DFT results

Task: estimate the r²SCAN result for Cu2Lu2Se3S in P2_1.
Answer: net spin moment 0.00 Bohr magnetons per atom

Task: estimate the r²SCAN result for AlSrSbTe4 in Ama2.
Answer: net spin moment 0.00 Bohr magnetons per atom

Task: estimate the r²SCAN result for NiAgCl3 in R-3.
Answer: net spin moment 0.00 Bohr magnetons per atom

Task: estimate the PBE result for CuNi2Mn in P4/mmm.
Answer: net spin moment 1.08 Bohr magnetons per atom

Q: What does PBE give for Eu3W2N7 in I4/mmm?
A: The net spin moment is 1.50 Bohr magnetons per atom.

Q: What does r²SCAN give for C15 Be2Nb?
A: The net spin moment is 0.00 Bohr magnetons per atom.

Q: What does r²SCAN give for dicobalt arsenide in P4/nmm?
A: The net spin moment is 0.00 Bohr magnetons per atom.

Q: What does r²SCAN give for GaNi2Mn2Ge in P-6m2 (remark: the magnetic order is undecided)?
A: The net spin moment is 1.33 Bohr magnetons per atom.

Task: estimate the r2SCAN+U result for CoMgO2 in R-3m.
Answer: net spin moment 0.00 Bohr magnetons per atom

Q: What does r²SCAN give for AlCuNa2As2 in Pccm?
A: The net spin moment is 0.00 Bohr magnetons per atom.

Experiment gives Fe7Th2 (Ce2Ni7 type, P63/mmc) a saturation moment per atom of 1.07 μB (0 K).
Task: estimate the r²SCAN result for rhombohedral Fe7Th2 in R-3m.
Answer: net spin moment 1.73 Bohr magnetons per atom

Q: What does r2SCAN+D4 give for BiSbTeSe2 in R-3m?
A: The net spin moment is 0.00 Bohr magnetons per atom.